Simulation summary

r2SCAN+rVV10 gives K2S3 (Cmc2_1) (T = 300 K) a lattice thermal conductivity of 1.2 W/(m K), an isotopically pure lattice thermal conductivity of 1.2 W/(m K), a lattice thermal conductivity in 100 nm grains of 1.0 W/(m K), a lattice thermal diffusivity of 0.80 mm²/s, an isochoric heat capacity of 1.46 MJ/(m³ K) and a heat capacity weighted anharmonic linewidth percent of frequency of 3.7.